Q: What does DFT-r2SCAN give for Sr3Zn3Ga (space group C2/m)?
A: The bulk modulus K is 31 GPa.

Task: estimate the DFT-r2SCAN result for Ga<sub>2</sub>Pd<sub>2</sub>MgSc (space group #164).
Answer: bulk modulus K 105 GPa

Q: What does DFT-r2SCAN give for Ca4In3Si (space group Pmm2)?
A: The bulk modulus K is 39 GPa.

Task: estimate the r2SCAN+rVV10 result for C<sub>10</sub>H<sub>22</sub>Br<sub>2</sub>N<sub>4</sub>O<sub>2</sub> (space group #2).
Answer: bulk modulus K 18 GPa

Q: What does DFT-r2SCAN give for Sr2LaIrO6 (space group R-3)?
A: The bulk modulus K is 130 GPa.

Task: estimate the DFT-r2SCAN result for SnCrAgS<sub>3</sub> (space group #63).
Answer: bulk modulus K 57 GPa

Q: What does DFT-r2SCAN give for Ir<sub>3</sub>MgLa<sub>2</sub>Si<sub>4</sub> (space group #115)?
A: The bulk modulus K is 143 GPa.

Q: What does DFT-r2SCAN give for Au<sub>3</sub>AgBa<sub>4</sub> (space group #6)?
A: The bulk modulus K is 31 GPa.

Task: estimate the DFT-r2SCAN result for AlBaSi (space group #187).
Answer: bulk modulus K 52 GPa

Task: estimate the DFT-r2SCAN result for AuPd<sub>6</sub>Ba<sub>12</sub> (space group #204).
Answer: bulk modulus K 16 GPa

Q: What does DFT-r2SCAN give for BaSr4Ca (space group C2/m)?
A: The bulk modulus K is 12 GPa.

Task: estimate the DFT-r2SCAN result for Y2MnS4 (space group Cmc21, orthorhombic).
Answer: bulk modulus K 76 GPa

Task: estimate the DFT-r2SCAN result for SnIn<sub>3</sub>Ba (space group #44).
Answer: bulk modulus K 40 GPa

Task: estimate the DFT-r2SCAN result for PdIr<sub>2</sub>La<sub>4</sub> (space group #12).
Answer: bulk modulus K 54 GPa

Q: What does DFT-r2SCAN give for PdNb<sub>2</sub>Zr<sub>2</sub> (space group #139)?
A: The bulk modulus K is 144 GPa.

Q: What does DFT-r2SCAN give for NiIr (space group C2/m)?
A: The bulk modulus K is 296 GPa.